Q: What does r2SCAN give for an O atom (bonded to 1 In, 1 Ga and 1 Zn; 3.90 Å from the defect) at interstitial H (charge +1; as a hydroxyl; nearest metals Zn at 2.2 Å, Ga at 2.3 Å, In at 2.4 Å, In at 2.6 Å and Zn at 2.7 Å) in glassy InGaZnO4 (remark: not checked against measurements; a learned potential made the glass; without the cell's charged background, about 0.2 eV higher per unit of positive charge; with the core hole its sign may differ)?
A: The O 1s BE shift (initial state only) vs. mean O BE of the defect-free film is 0.04 eV and the initial-state O 1s core-level binding energy shift relative to the same atom in the defect-free structure is 0.03 eV.